[LDA] cubic KBaP (space group F-43m), (110) biaxial strain, ε = -1.2% (remark: doubtful): hole mass (harmonic mean over directions) = 1.092 m_e
[HSE06] tetragonal MgInAlSe4 (space group I-4): lattice constant a = 5.941 Å, lattice constant c = 10.93 Å, density = 4.152 g/cm³, mean distance to the nearest neighbour = 2.450 Å
[PBEsol] Ca3In2O6 (space group I4/mmm): hole mass (harmonic mean over directions) = 0.921 m_e
[r2SCAN+D3(BJ)] rhombohedral Ga2SeS (space group R3m): volume = 22.9 Å³ per atom